DFT results

With r2SCAN on HSE06 geometries, we obtain for a Mn substitutional on Zn (Mn_Zn) in zincite (ZnO) (charge +1, spin 2, about Cs symmetry, nucleus: Zn with 4 O at 1.95 to 2.02 Å, 3.26 Å from the atom with the most spin, mean of 2 alike) a CQ(⁶⁷Zn) of 10.1 MHz and a spin density integrated over the atom's Voronoi cell of 0.006 electrons.
With DD-PBE0 on HSE06 geometries, we obtain for a vacancy–Si defect pair (V_In–Si_Ga) in monoclinic ZnGaInO4 [P2/m] (Ga and Zn ordered in rows, charge -1, spin 1/2, on the In site with 6 O at a mean 2.19 Å, about C1 symmetry, nucleus: Zn with 5 O at 1.96 to 2.18 Å, 2.02 Å from the atom with the most spin) a CQ(⁶⁷Zn) of 7.05 MHz and a spin density integrated over the atom's Voronoi cell of 0.006 electrons.